DFT results

compound  case  method  remark  log10(R_W(110)/R_InGaZnO4) for uptake at 150 °C  log10(R_W(110)/R_InGaZnO4) for uptake at 250 °C  log10(R_W(110)/R_InGaZnO4) for uptake at 350 °C
clean W(110) compared with amorphous InGaZnO4 with an OH density of 6.9 nm⁻²  initial uptake of tetrakis(dimethylamido)hafnium after the inhibitor (dimethylamino)trimethylsilane (100 Pa; a layer with a one-molecule gap in each cell wherever it stays), precursor supplied at 10 Pa  transition-state theory on rev-vdW-DF2//r2SCAN+rVV10 (no better than guessing on published processes)  this method missed its lab check on sticking probabilities; first steps on ideal surfaces, not a film's selectivity; one patch of a glass that a learned potential made; the slab has a lower form; this approach missed its lab check on selectivity; uptake on InGaZnO4 may be too low; uptake on W(110) may be too high  18.2  16.7  15.7